Hf2TaRu5B2 (space group P4/mbm) by r²SCAN => states at the Fermi level 0.30 per eV per atom
Ba2RhCuGa6 (space group R-3m) by r²SCAN => states at the Fermi level 0.41 per eV per atom
B2 RhZn by r²SCAN => states at the Fermi level 0.47 per eV per atom
CoNi5Zn4 (space group P4/mmm) by r²SCAN => states at the Fermi level 0.43 per eV per atom
Ni13Zn3 (space group Amm2) by r²SCAN => states at the Fermi level 1.02 per eV per atom
Rb3Co2Br8 (space group R-3m) by r2SCAN+U+rVV10 => states at the Fermi level 0.58 per eV per atom
UCuP2 (space group I4/mmm) by r²SCAN => states at the Fermi level 0.65 per eV per atom
LaMg2Au4In (space group R-3m) by r²SCAN => states at the Fermi level 0.44 per eV per atom
Pd6Au5In (space group Cmmm) by r²SCAN => states at the Fermi level 0.28 per eV per atom
SrMnCuAs2 (space group I-4m2) by r²SCAN => states at the Fermi level 0.22 per eV per atom
Y6InAl2 (space group Immm) by r²SCAN => states at the Fermi level 0.58 per eV per atom
Ca2Ni4GeP3 (space group P-4m2) by r²SCAN => states at the Fermi level 0.53 per eV per atom
CrNi2Ir (space group P4/mmm) by r²SCAN => states at the Fermi level 1.00 per eV per atom
La4Zn2GaAl (space group R-3m) by r²SCAN => states at the Fermi level 0.90 per eV per atom
Sr2Au3In5 (space group Cmc2_1) by r²SCAN => states at the Fermi level 0.39 per eV per atom
Nb14WPd (space group Cmmm) by r²SCAN => states at the Fermi level 0.94 per eV per atom